First-principles data

| formula | space group | case | theory | result |
|---|---|---|---|---|
| monoclinic ZrO2 | P21/c | interstitial H next to interstitial H, charge 0, C1 symmetry | r²SCAN | bond length H-H (at the defect) 0.743 Å; net spin moment 0 μB |
| diamond cubic Si | Fd-3m | interstitial H next to interstitial H, charge 0, nearly D2d symmetry | HSE06 at r2SCAN's lattice | bond length H-H (at the defect, 64-site cell, one k-point) 0.768 Å |
| wurtzite GaN | P63mc | interstitial H next to interstitial H, charge 0, C3v symmetry | HSE06 at r2SCAN's lattice | bond length H-H (at the defect) 0.732 Å |
| monoclinic HfO2 | P2_1/c, monoclinic | hydrogen–hydrogen defect pair (H_i–H_i), q = 0, point group C1 | HSE06 at r2SCAN's lattice | bond length H-H (at the defect) 0.745 Å |
| HfO4Zr | Pc, monoclinic | hydrogen–hydrogen defect pair (H_i–H_i), polar orthorhombic phase, alternating Hf and Zr (001) layers, charge state 0, C1 symmetry | RPBE at r2SCAN's lattice | bond length H-H (at the defect) 0.751 Å |